## AgAlTe2 [I-42d]
r²SCAN results
theoretical density: 5.27 g/cm³
energy above the convex hull of competing phases: -46 meV per atom
energy of cohesion: 3.19 eV atom⁻¹

## Ruddlesden–Popper Ba3O7Sn2
HSE results
computed electronic band gap: 3.54 eV

## beta-BiFeO3 [Pnma]
r2SCAN+U results
largest local moment: 3.95 μ_B
saturation magnetic polarisation J_s: 0.00 T
lowest energy among non-FM spin configurations, referenced to FM: -197 meV per magnetic atom
observed: BiFeO3 (R3c): ordered moment = 3.8 μB (for Fe, approximate), saturation magnetisation = 0.03213 T (298 K, weak ferromagnetism of thin film, fields up to 10 kOe, VSM)

## CaCu5-type LaNi5, (30-31)-oriented surface
r²SCAN results
E_surf: 1.86 J/m^2

## Ni4Sb (nickel antimonide) [I4/m], u: 7.7, double counting: fixed, bands: pbesol, kelvin: 600
PBEsol+DMFT at 600 K with U = 7.7 eV, no U on the anions and a fixed double counting, paramagnetic results
E_g (DMFT, paramagnetic): 0.0 eV
correlation-induced mass enhancement calculated with DMFT: 1.47
electronic specific heat coefficient γ per formula unit from dynamical mean-field theory: 13.2 mJ/(mol K²)
largest long-time local moment (z component, paramagnetic DMFT): 0.10 μ_B
maximum DMFT instantaneous local moment √⟨m_z²⟩: 0.97 μ_B

## Y6BiSe4 (yttrium bismuth selenide) [Cmcm], (130)-oriented surface
r²SCAN results
work function φ: 2.98 eV

## zinc-blende GeSi [F-43m], (111) surface
r²SCAN results
remark: may be polar
E_surf: 1.59 J/m^2

## MnRh4 intermetallic [I4/m]
r²SCAN results
cell volume per atom: 13.7 Å³ per atom

## CCrGeV [P-3m1]
r²SCAN results
magnetization M: 0.00 Bohr magnetons per atom

## CMn3Si [R-3m]
PBEsol+DMFT at 600 K with a fixed double counting, paramagnetic results
E_g (DMFT, paramagnetic): 0.0 eV
maximum DMFT instantaneous local moment √⟨m_z²⟩: 2.64 μ_B
largest long-time local moment (z component, paramagnetic DMFT): 1.89 μ_B

## MgPd4H4 (magnesium palladium hydride) [I4/m]
r²SCAN results
theoretical density: 8.63 g/cm³
energy above the convex hull of competing phases: 19 meV per atom
energy of cohesion: 3.31 eV atom⁻¹
density of states at the Fermi energy: 0.18 per eV per atom

## CoBe [Pm-3m], (310) surface
r²SCAN results
work function φ: 4.34 eV